Calculated properties

The F-Li pair (F_i–Li_Zn) in indium gallium zinc oxide (InGaZnO4) (space group P2/m) (Ga and Zn ordered in rows, charge -1, spin 1/2, about C1 symmetry, nucleus: In with 6 O at 2.14 to 2.23 Å, 5.04 Å from the atom with the most spin) was studied in PBEsol on HSE06 geometries (remark: the sign means little, as η is near 1), where its ¹¹⁵In nuclear quadrupole coupling constant equals -147 MHz.
Within HSE06, O-site Br (BrO) in bixbyite diindium trioxide (charge +2, spin 1/2, about C1 symmetry, nucleus: In with 6 O at 2.13 to 2.28 Å, 2.28 Å from the atom with the most spin) is found to have a ¹¹⁵In nuclear quadrupole coupling constant of 179 MHz, a nuclear quadrupole coupling asymmetry η of 0.27, a ∫(ρ↑ − ρ↓) dV over the atom's Voronoi cell of -0.005 electrons, a Ns↑ − Ns↓ in the atom's PAW sphere of -0.002 electrons, a net p-electron spin within the atom's projector augmented-wave sphere of -0.004 electrons and a Nd↑ − Nd↓ in the atom's PAW sphere of -0.001 electrons.
In on Hf's site next to In on Hf's site in monoclinic HfO2 (space group P21/c) (charge -1, spin 1/2, about C1 symmetry, nucleus: In with 7 O at 2.11 to 2.31 Å, part of the defect, 2.19 Å from the atom with the most spin, mean of 2 alike) was studied in PBEsol on HSE06 geometries (remark: this charge is never the stable one), where its ¹¹⁵In nuclear quadrupole coupling constant equals 85.2 MHz and its ∫(ρ↑ − ρ↓) dV over the atom's Voronoi cell equals -0.003 electrons.